Simulation summary

crystal; case; method; remark; energy change on moving the solute from its most stable site in bulk Ru to this site (negative if bound) [eV]
interstitial O at the asymmetric 64° grain boundary (8 -9 1 12)/(3 2 -5 -18) in hcp Ru; site ranked 47 of 159 from the most stable by a learned potential, 0.8 solute atoms per nm²; PBEsol; not checked against measurements; -1.66